Calculated properties

With r²SCAN+rVV10, we obtain for BaGeTeO6 (space group P312) a magnetic moment per atom of 0.0 Bohr magnetons per atom.
Calculations on CsAs4O6I (space group P6/mmm) with vdW-DF3-opt2 yield a magnetic moment per atom of 0.0 Bohr magnetons per atom.
With r²SCAN+rVV10, we obtain for SrCoN (space group Cmcm) a magnetic moment per atom of 0.0 Bohr magnetons per atom.
Calculations on Ca4Cu2ZnSi3 (space group P21/m) with DFT-r2SCAN yield a magnetic moment per atom of 0.0 Bohr magnetons per atom.
With DFT-r2SCAN, we obtain for hexagonal Ir3LuB4 (space group P6_3/m) a magnetic moment per atom of 0.0 Bohr magnetons per atom.
Calculations on ZnSiF6 (space group R-3) with HSE06+D3 yield a magnetic moment per atom of 0.0 Bohr magnetons per atom.
With DFT-r2SCAN, we obtain for tetragonal Pt4Si (space group I4/mcm) a magnetic moment per atom of 0.0 Bohr magnetons per atom.
Calculations on ZnGa2ZrN4 (space group P3m1) with DFT-HSE06 yield a magnetic moment per atom of 0.0 Bohr magnetons per atom.
Calculations on Na2SrO2 (space group P-3m1) with DFT-r2SCAN yield a magnetic moment per atom of 0.0 Bohr magnetons per atom.
With DFT-r2SCAN, we obtain for CuAu-type InAgS2 a magnetic moment per atom of 0.0 Bohr magnetons per atom.
With DFT-PBEsol, we obtain for hexagonal Al2W4Ti2C5 (space group P-6m2) a magnetic moment per atom of 0.0 Bohr magnetons per atom.
Calculations on tetragonal BiRa3BO3 (space group P-42_1m) with r²SCAN+rVV10 yield a magnetic moment per atom of 0.0 Bohr magnetons per atom.
With r²SCAN+rVV10, we obtain for monoclinic SnThF8 (space group Pm) a magnetic moment per atom of 0.0 Bohr magnetons per atom.
With DFT-r2SCAN, we obtain for rhombohedral Zn3Ni5Ge2 (space group R-3m) a magnetic moment per atom of 0.0 Bohr magnetons per atom.
With r²SCAN+D4, we obtain for tetragonal CdClF (space group P4/nmm) a magnetic moment per atom of 0.0 Bohr magnetons per atom.
Calculations on YHfSi (space group I4/mmm) with DFT-r2SCAN yield a magnetic moment per atom of 0.4 Bohr magnetons per atom.